Simulation summary

Compound	Case	Theory	Remark	E$_{B}$, positive when bound, relative to interstitial F 5.4 Å deep in amorphous In$_{3}$GaZn$_{2}$O$_{8}$, E$_{F}$ = E$_{VBM}$ of amorphous In$_{3}$GaZn$_{2}$O$_{8}$ [eV]	Energy to release F to an interstitial site 5.4 Å into amorphous In$_{3}$GaZn$_{2}$O$_{8}$, Fermi level at mid-gap of amorphous In$_{3}$GaZn$_{2}$O$_{8}$ [eV]	E$_{b}$(F) referenced to F interstitial 5.4 Å inside a-In$_{3}$GaZn$_{2}$O$_{8}$, bound > 0, E$_{F}$ = E$_{C}$ of a-In$_{3}$GaZn$_{2}$O$_{8}$ [eV]
V_O + F near the interface of a-HfO$_{2}$ on a-In$_{3}$GaZn$_{2}$O$_{8}$	distance from interface 1 into the amorphous In$_{3}$GaZn$_{2}$O$_{8}$: 1.2 Å	DFT-HSE06	one site in one model; the defect moves or rebonds away from this site; a lower structure may be missing; not checked against measurements	-0.80	1.46	1.99